Simulation summary

## K2SiH6 (P-3m1), (11-20) surface, 10.6 Å film
HISS results
electron affinity: 1.89 eV

## (11-20)-oriented BaSrNCl surface (R3m), 3.9 Å thick film
DFT-r2SCAN results
electron affinity: 1.15 eV